| Formula | Case | Method | Remark | Arrhenius activation energy of the reaction from the adsorbed state at 250 °C [eV] | log10 of the first-order rate constant for reaction of the adsorbed species, in s⁻¹, at 250 °C | log10 of the backward rate constant (s⁻¹) at 250 °C | log10 of the forward rate per site in s⁻¹ at 250 °C, ignoring the reverse reaction |
|---|---|---|---|---|---|---|---|
| SiOCH model surface of methylated a-SiO<sub>2</sub> (2.8 Si-CH<sub>3</sub>/nm², 1.4 OH/nm²) | reaction O-H* + Ru(cymene)(chd) → O-Ru(cymene)(chd·H)* (Ru(cymene)(chd) = (1,3-cyclohexadiene)(p-cymene)ruthenium), 1.45 nm² cell, gas at 10 Pa | transition-state theory on HSE06-D3(BJ)//r2SCAN+rVV10 | r2SCAN+rVV10 missed its lab check on sticking probabilities; a lower path may exist; one patch of a glass that a learned potential made; the slab may have a lower form | 1.02 | 2.2 | 7.3 | -4.1 |